1. CdAg2SiS4 (space group Pmn2_1): r2SCAN incompressibility 61 GPa
2. barium niobium oxide Ba3NbO6 (space group P1): r2SCAN incompressibility 83 GPa
3. yttrium bismuth oxide YBi3O6 (space group Ia-3): r2SCAN incompressibility 129 GPa
4. Co2VGa (space group Fm-3m): r2SCAN incompressibility 212 GPa
5. ordered CdSe0.8S0.2 (space group R3m): r2SCAN+rVV10 incompressibility 56 GPa
6. tetragonal InAgSe2: r2SCAN+rVV10 incompressibility 54 GPa; vs expt.: bulk modulus 42 GPa (chalcopyrite)
7. gallium molybdenum oxide Ga6MoO12 (space group R-3): r2SCAN incompressibility 223 GPa
8. NiCaSiN (space group P4/nmm): r2SCAN incompressibility 127 GPa
9. barium tantalum oxide Ba3Ta4O12 (space group Im-3m): r2SCAN incompressibility 204 GPa
10. magnesium vanadium oxide MgVO2 (space group R-3m): r2SCAN+U incompressibility 175 GPa
11. cubic AgCs2SbBr6: r2SCAN+rVV10 incompressibility 29 GPa
12. Zn3Al2S6 (space group C2): r2SCAN incompressibility 61 GPa
13. scandium nickel sulfide Sc2NiS (space group Cmcm): r2SCAN incompressibility 104 GPa
14. Ca2V2O7 (space group P-1): r2SCAN incompressibility 76 GPa
15. ordered Hf0.5Zr0.5O2 (space group P2_1): r2SCAN incompressibility 214 GPa
16. chalcopyrite ZnSnAs2 (space group I-42d): r2SCAN incompressibility 62 GPa
17. NaAs (space group P212121): r2SCAN+rVV10 incompressibility 27 GPa
18. Sr3ZnGa (space group Cmcm): r2SCAN+rVV10 incompressibility 24 GPa
19. scandium iridium telluride Sc7Ir2Te2 (space group Imm2): r2SCAN incompressibility 85 GPa
20. Ti-Nb compound Ti5Nb3 (space group Pmm2): r2SCAN incompressibility 121 GPa
21. ordered BeTe0.75Se0.25 (space group P-43m): r2SCAN+rVV10 incompressibility 65 GPa
22. TiLi2GeO5 (space group P4/nmm): r2SCAN incompressibility 103 GPa
23. beta-VTeO4 (space group P21/c): r2SCAN+U incompressibility 37 GPa
24. antiperovskite PbSc3B: r2SCAN+rVV10 incompressibility 86 GPa
25. Nb-W compound Nb5W3 (space group P4/mmm): r2SCAN incompressibility 220 GPa
26. Ac-Ir-In compound AcIr2In2 (space group P4/nmm): r2SCAN+rVV10 incompressibility 120 GPa
27. copper beryllium gallium selenide CuBe2GaSe4 (space group I-42m): r2SCAN+rVV10 incompressibility 78 GPa
28. ZnLi2GeSe4 (space group I-4): r2SCAN incompressibility 38 GPa
29. hafnium selenide Hf2Se (space group P-3m1): r2SCAN incompressibility 121 GPa
30. β-Sr2SiO4 (space group P2_1/c): r2SCAN incompressibility 92 GPa
31. AgAlGeTe4 (space group I-4): r2SCAN+rVV10 incompressibility 34 GPa
32. BiSbSeBr (space group R-3m): r2SCAN+rVV10 incompressibility 25 GPa